## Ba3SnP3 (P2_1/c, No. 14)
r²SCAN+SOC results
remark: The undoped crystal's own electrons and holes change the coefficient by 10 μV/K or more up to 10¹⁸ per cm³ at 900 K, and the second set's often at heavier doping and lower temperature too. Those values hang on the gap, and on giving electrons and holes the same relaxation time. r2SCAN usually makes a gap too narrow. HSE06 gives these bands a gap of 1.37 eV
number density of carriers of each sign without doping at 600 K: 5.1e+15 cm⁻³
number density of carriers of each sign without doping at 900 K: 3.4e+17 cm⁻³

## BaCu2SnS4 (P3_121, No. 152)
r²SCAN+SOC results
remark: The undoped crystal's own electrons and holes change the coefficient by 10 μV/K or more up to 10¹⁹ per cm³ at 900 K, and the second set's often at heavier doping and lower temperature too. Those values, of which some even have their sign reversed, hang on the gap, and on giving electrons and holes the same relaxation time. r2SCAN usually makes a gap too narrow. HSE06 gives these bands a gap of 1.60 eV
number density of carriers of each sign without doping at 600 K: 2e+16 cm⁻³
number density of carriers of each sign without doping at 900 K: 5.2e+17 cm⁻³